RuCu4Al10 [I4/mmm, No. 139], Sn dopant on an Al site (site 1 of 3), 1/20 substitution | DFT-r2SCAN | cell length a 4.075 Å | c lattice constant 29.28 Å | mean dopant-site bond length (CN = 4) 2.568 Å | ΔV/V (per-atom volumes) 1.538 %
ScPtGa [P-6m2], Nb substituting for Sc, 1 in 12 | DFT-r2SCAN (remark: doubtful: the cells may differ in a second way, such as a distortion that only some of them made, so their differences needn't come from the stated change) | cell length a 4.326 Å | c lattice constant 3.189 Å | mean dopant-site bond length (CN = 14) 2.984 Å | ΔV/V (per-atom volumes) -0.325 %
TiRhCoIn [I-4m2, No. 119] | DFT-PBEsol | cell length a 4.349 Å | c lattice constant 6.131 Å
hcp Al [P63/mmc, No. 194] | DFT-r2SCAN | cell length a 2.821 Å | c lattice constant 4.635 Å
MnS [I-4m2, No. 119], In dopant on a Mn site, 1/16 substitution | DFT-r2SCAN | cell length a 3.953 Å | c lattice constant 5.552 Å | mean dopant-site bond length (CN = 4) 2.618 Å | ΔV/V (per-atom volumes) 1.888 %
MgSc3Au2 [Pmc21], Sn substituting for Mg, 1 in 4 | DFT-r2SCAN | cell length a 4.677 Å | lattice constant b 8.408 Å | c lattice constant 6.362 Å | mean dopant-site bond length (CN = 13) 3.202 Å | ΔV/V (per-atom volumes) 0.103 %
W2FeB2 [P4/mbm, No. 127], Al dopant on a B site, 1/12 substitution | DFT-r2SCAN | cell length a 5.810 Å | c lattice constant 3.193 Å | mean nearest-neighbor distance dNN of the dopant site 2.076 Å | ΔV/V (per-atom volumes) 3.146 %
GaAl3B4N8 [Cm] | DFT-r2SCAN | cell length a 19.23 Å | lattice constant b 2.844 Å | c lattice constant 4.981 Å